First-principles data

1. Bi3Al2Ga3Sb2 in No. 5: PET-OMat-S (machine-learned potential) formation enthalpy -0.01 eV atom⁻¹
2. Ta2SiC in Immm: PBEsol transverse elastic wave velocity in the polycrystal 2.986 km s⁻¹, Debye temperature from elastic constants 407.4 K